Within PBEsol-1/2, Ga2Te3 (gallium sesquitelluride) (space group Cc, No. 9) is found to have an offset of the smallest direct gap above the band gap calculated with PBEsol-1/2 of 0.07 eV.